a 6-atom Nb cluster on monolayer WSe2, lowest form found, unreacted with the surface by PBEsol (remark: the same calculation in r2SCAN+rVV10 missed its lab check; the intact adatom is only metastable; the program warned about an electronic state) => energy to detach one atom as an isolated adatom 3.87 eV
6-atom Re cluster on the β-Si3N4(10-10) surface with NH2 and NH groups at 4.5 and 4.5 per nm², respectively, most stable configuration found, no reaction with the surface by r²SCAN+rVV10 (remark: this method missed its lab check; may include a change of the surface itself; rests on an intact structure that is metastable against reacting with the surface) => energy to detach one atom as an isolated adatom 6.79 eV, energy to split into adsorbed clusters of 4 and 2 atoms 7.45 eV, energy to split into adsorbed clusters of 3 and 3 atoms 8.75 eV
a 3-atom Rh cluster on bare monoclinic WO3(001), lowest form found, unreacted with the surface by PBEsol (remark: the same calculation in r2SCAN+rVV10 missed its lab check; an atom lies within the surface; the flat form isn't level) => energy to detach one atom as an isolated adatom 0.94 eV
Fe_3 cluster adsorbed on the α-cristobalite SiO2(101) surface at a coverage of 4.9 single silanols/nm², most stable configuration found, no reaction with the surface by PBEsol (remark: the same calculation in r2SCAN+rVV10 missed its lab check; may include a change of the surface itself; rests on an intact structure that is metastable against reacting with the surface) => energy to detach one atom as an isolated adatom 2.39 eV